When SrNbPS2 (space group P4/mmm) is calculated with MS-PBEl, the mean atomic volume is 23.1 Å³ per atom.

When Cd3Zn4Te7 (space group Cm) is calculated with r²SCAN, the mean atomic volume is 31.3 Å³ per atom.

We ran HSE12s on HfTiGe2O8 (space group Imm2) (-0.75% biaxial strain in the (001) plane) and found that its theoretical direct band gap is 3.867 eV.

When wurtz-stannite Cu2ZnGeSe4 (on the lattice of Cu2ZnSiSe4) is calculated with BEEF-vdW, the strong-absorption onset (α = 10 μm⁻¹) is 1.568 eV, the R(589 nm) is 30.77 %, the refractive index at 589 nm is 3.252, the extinction coefficient k at 589 nm is 0.842, the refractive index at 193 nm is 2.113 and the extinction coefficient k at 193 nm is 2.185.